GW (G0W0 from PBE) run on PCl3 [P-1, no. 2] finished: calculated smallest direct gap = 6.000 eV
DFT (r2SCAN) run on Mo-Al compound Mo3Al5 [Cmmm, no. 65], at the lattice parameters of Ta3Al5 finished: electron-phonon coupling constant λ = 0.784, electrons' mean free path at 300 K = 2.108 nm
DFT (r2SCAN) run on rubidium lithium oxide (RbLi2O3) [Imm2, no. 44] (remark: doubtful: the cell and its end members may not have kept one structure) finished: energy of mixing from RbO and LiO in the Immm structure = 106.4 meV/atom
PET-OMat-S (machine-learned potential) run on potassium sodium gallium iodide (K2NaGaI4) [P2/m, no. 10] finished: shear modulus (Hill average) = 6.63 GPa, Young's modulus (Hill average) = 16.95 GPa, Poisson's ratio (Hill average) = 0.279, longitudinal speed of sound in a polycrystal = 2.511 km/s, transverse speed of sound in a polycrystal = 1.390 km/s, elastic Debye temperature = 133.6 K